DFT results

r2SCAN run on SiO2 (P4_12_12, tetragonal), α-cristobalite structure finished: lattice parameter along the a axis = 4.970 Å, cell length c = 6.899 Å
rev-vdW-DF2 run on bare θ-TaN(0001), ending in Ta, ordered monolayer of the phosphonic acid C6H7O3P (R-PO(OH)2 → RPO3H* + ½ H2, R = phenyl) (remark: not checked against measurements; the uncoated surface has a lower, rebuilt form; a small difference, which magnifies errors; at one density or more, not every molecule is bonded to the surface; at one density or more, a ring has leant over, and binds through its carbons; at one density or more, a proton has passed between the heads, so the equation gives their average form; at one density or more, a packing that reacted further is lower, so the layer may not last) finished: incremental reaction energy per added molecule (3.36 → 3.84 nm⁻², negative if exothermic) = -7.4 eV